First-principles data

* amorphous In-Ga-Zn oxide (In:Ga:Zn = 10:1:1), O atom (bonded to 1 In and 2 Ga; 3.81 Å from the defect) at an O vacancy with one H 2.3 Å away (charge -1; as H on metal; the missing O was bonded to 3 In; the metals nearest to the vacant site are In at 1.5 Å, In at 1.9 Å, In at 2.3 Å, In at 3.1 Å and In at 3.5 Å): HSE06 on r2SCAN geometries (remark: such values missed their lab check; a learned potential made the glass; it may ionize in a larger cell; metals trap two of the electrons, and in HSE06 such forms are almost never as stable as charge +1) C_Q(¹⁷O) 5.54 MHz
* a-InGaZnO (In:Ga:Zn = 3:1:1), O atom (bonded to 2 In, 1 Ga and 1 Zn at 1.88 to 2.53 Å), defect-free, quenched sample 6: r2SCAN with semicore states (remark: such values missed their lab check; a learned potential made the glass; the sign means little, as η is near 1) C_Q(¹⁷O) 2.82 MHz
* the gas-phase abstraction Ta(CH3O)5 + F → Ta(CH3O)4(HCHO) + HF: ωB97X-D3(BJ) Hirshfeld atomic charge of tantalum in product 1 0.88 e, length of the new fluorine–hydrogen bond in the second reaction product 0.93 angstrom, Mayer bond order between the newly bonded F and H atoms in the second product 0.97, Hirshfeld charge on F in the second product -0.22 e
* a-InGaZnO (In:Ga:Zn = 3:2:1), O atom (neighbours Ga at 1.87 Å (which has 3 O), In at 2.14 Å (5 O), In at 2.28 Å (6 O), In at 2.49 Å (5 O); 2.58 Å from the defect) at an O vacancy with one H 3.4 Å away (charge 0; as H on metal; the missing O was bonded to 2 In and 2 Ga; the metals nearest to the vacant site are Ga at 1.9 Å, In at 2.0 Å, Zn at 2.2 Å, Ga at 2.9 Å and Zn at 3.7 Å): HSE06 on r2SCAN geometries (remark: a learned potential made the glass; this form is never the stable one in HSE06) s-orbital spin population in the atom's PAW sphere 0.009 electrons, p component of the local spin magnetization in the PAW sphere 0.126 electrons
* baddeleyite-type HfO₂, (Mg_Hf–Hᵢ) defect complex, net spin 1 μB at charge 0 and 0 μB at charge -1: r2SCAN meta-GGA (remark: one charge is never the lowest (negative U); the host also self-traps holes; from an extrapolated curve; such barriers missed their lab check, and real ones can be far lower) classical hole trapping barrier from configuration-coordinate potential energy curves, defect charge -1 before capture 0.21 eV, Marcus-theory energy barrier to hole capture, initial charge -1 0.24 eV
* gaseous CrO2(OEt)2, name: diethoxodioxochromium: binary-encounter-Bethe (BEB) theory on Hartree-Fock orbitals with an ωB97M-V threshold (remark: not checked against measurements; its ionization threshold is unsure) k_iz (Maxwellian, T_e = 2 eV) 1.4e-16 m³/s, k_iz (Maxwellian, T_e = 3 eV) 1.6e-15 m³/s, k_iz (Maxwellian, T_e = 5 eV) 1.4e-14 m³/s, k_iz (Maxwellian, T_e = 10 eV) 9.3e-14 m³/s
* beta-Si3N4 (P63/m), Hf on Si's site next to interstitial O, charge -1, spin 1/2, about C1 symmetry, nucleus: Hf with 4 N at 1.99 to 2.08 Å and 1 O at 2.04 Å, part of the defect, 2.04 Å from the atom with the most spin: r2SCAN on HSE06 geometries (remark: this charge is never the stable one; the isotropic part lacks core polarization) isotropic hyperfine coupling constant of ¹⁷⁷Hf -27.5 MHz, axial part (A∥ − A_iso)/2 of the ¹⁷⁷Hf hyperfine tensor 1.65 MHz
* WC (P6̄m2, No. 187), Au diffusion via vacancies, on C's site, paired with a vacancy of C: RPBE on r2SCAN geometries (remark: not checked against measurements; an upper bound; activation energies built on it missed their lab check) E_m in the (001) plane 3.77 eV, upper bound on the migration barrier for three-dimensional diffusion 4.60 eV, highest saddle-point energy for solute jumps, relative to the most stable solute–vacancy pair 1.82 eV
* c-In₂O₃, point defect Co_In, charge -1, spin 3/2, on the In site with 6 O at a mean 2.19 Å, about C2 symmetry, nucleus: O with 3 In at 2.11 to 2.16 Å and 1 Co at 2.24 Å, 2.24 Å from the atom with the most spin, mean of 2 alike: DD-PBE0 on HSE06 geometries isotropic hyperfine parameter a for ¹⁷O -8.41 MHz, ¹⁷O anisotropic HFCC A_aniso (A∥ = A_iso + 2A_aniso) -2.47 MHz, ¹⁷O quadrupole coupling constant 2.71 MHz, spin density integrated over the atom's Voronoi cell 0.031 electrons
* reaction Rh(C2H4)2(Cp)* → Rh(C2H4)2* + (Cp)* on Rh(111) precovered with 5.1 H per nm², 1.57 nm² cell: harmonic transition-state theory on rev-vdW-DF2 (remark: this method missed its lab check on clean surfaces' barriers; the path may rise further; any barrier to entering the layer is left out; only an estimate, as no saddle converged; may be too fast, as any rise to the separated fragments isn't counted) log10 of the probability of reaction per impinging gas molecule at 300 °C, provided the layer does not block it 0.0
* HfZrO₄ (Pc, No. 7), (Al_Zr–F_O) defect complex, an ordered alloy, in its lowest form at each charge: HSE06 hybrid DFT (remark: the supercell may bias an open shell's anisotropy; not checked against measurements) change in defect formation energy at -1.5% volumetric strain under hydrostatic deformation, charge state -1, Fermi level at the VBM -3 meV, change in defect formation energy at +1.5% volumetric strain under hydrostatic deformation, charge state -1, Fermi level at the VBM -8 meV, formation energy at -2% (001) biaxial strain relative to the unstrained crystal, charge state -1, Fermi level at the valence band maximum -112 meV, formation energy at +2% (001) biaxial strain relative to the unstrained crystal, charge state -1, Fermi level at the valence band maximum -19 meV, formation energy relative to the unstrained crystal at -1% strain under [100] uniaxial stress, charge -1, Fermi energy at the valence band edge -14 meV, formation energy relative to the unstrained crystal at +1% strain under [100] uniaxial stress, charge -1, Fermi energy at the valence band edge 0 meV
* atomic F on the Si-terminated hexagonal MoSi2(10-11) surface, the most weakly bound atom of an adsorbed layer of 9.8 F atoms/nm² (7 per cell), with the others left on the surface, most stable site: rev-vdW-DF2 (remark: metastable, as a structure with a displaced host atom lies lower) maximum displacement d_max of any host atom in response to all F in the supercell 1.01 angstrom, substrate distortion energy E_dist per cell from all fluorine atoms combined 2.67 eV
* AlN (P63mc), ordered alloy with Be on 1 of 8 Al sites, wurtzite structure, neutral Al7BeN8 cell of symmetry P3m1, in tension along [0001], other stresses relaxed: r2SCAN meta-GGA (remark: the cell distorts with no load, and only one orientation of that was followed) true stress in tension at 15% strain 33.9 GPa, true stress in tension at 16.5% strain 34.5 GPa, true stress in tension at 17.5% strain 34.3 GPa, true stress in tension at 18.8% strain 33.1 GPa, true stress in tension at 20% strain 29.7 GPa
* amorphous ternary oxide containing indium and gallium in a mole ratio of 1 to 1, 36 Ga atoms, defect-free, quenched sample 6: LAK on r2SCAN geometries (remark: such values missed their lab check; a learned potential made the glass) ⁷¹Ga C_Q magnitude averaged over all sites 17.7 MHz, mean absolute ⁷¹Ga C_Q of the 17 GaO4 sites 17.0 MHz, mean absolute ⁷¹Ga C_Q of the 17 GaO5 sites 18.1 MHz
* Ru₂Al₃ (I4/mmm, No. 139), point defect Hf_Al, the lowest of the inequivalent sites, rich limits set by the pure elements or spontaneous vacancies, ignoring other compounds: PBEsol on r2SCAN geometries (remark: not checked against measurements) heat of solution of bulk hafnium at the Ru-rich limit -1.47 eV, heat of solution of bulk hafnium at the Al-rich limit -0.36 eV
* CH₃OH* → CH₂OH* + H* step on the (0001) facet of Ru precovered with 1.3 hfac per nm², 1.59 nm² cell, hfac: hexafluoroacetylacetonate: optB88-vdW//rev-vdW-DF2 (remark: the same calculation in rev-vdW-DF2 missed its lab check on clean surfaces' barriers) activation barrier relative to the adsorbed reactant 0.88 eV, reverse barrier referenced to the products adsorbed separately 0.89 eV